First-principles data

At the r²SCAN level, a (001)-oriented Au4Pd2Sc3 surface (#139) shows a work function of 4.65 eV.